Simulation summary

ZnInGaO4 (space group R3m), Co on Zn's site, with the pure elements as reservoirs
functional: HSE06
remark: a hybrid suits this metal reservoir poorly; not checked against measurements
midgap formation energy: -0.18 eV
most stable charge state with the Fermi level at midgap: 1 e
formation energy in the +2 charge state with the Fermi level at the valence band maximum: -1.84 eV
formation energy in the +1 charge state with the Fermi level at the valence band maximum: -1.70 eV
formation energy in the 0 charge state with the Fermi level at the valence band maximum: -0.08 eV

B-tantala, Gd_Ta, μi = μi(pure element) for every species
functional: HSE06
remark: a hybrid suits this metal reservoir poorly; the guest's 4f shell is frozen; not checked against measurements
midgap formation energy: 1.76 eV
most stable charge state with the Fermi level at midgap: -2 e
formation energy in the 0 charge state with the Fermi level at the valence band maximum: 4.11 eV
formation energy in the -2 charge state with the Fermi level at the valence band maximum: 6.52 eV

w-indium nitride, Cl_i, μi = μi(pure element) for every species
functional: rev-vdW-DF2 with HSE06 band edges
remark: an unsure finite-size correction; a lower state may be missing; not checked against measurements
midgap formation energy: 2.23 eV
most stable charge state with the Fermi level at midgap: 1 e

ordered Ge0.25Si0.75 (space group P-4m2), Mn_Si, ordered alloy, 2g site coordinated by 2 Si and 2 Ge (mean distance 2.38 Å), elemental reservoirs
functional: r2SCAN with HSE06 band edges
remark: not checked against measurements
midgap formation energy: 1.76 eV
most stable charge state with the Fermi level at midgap: 0.00 e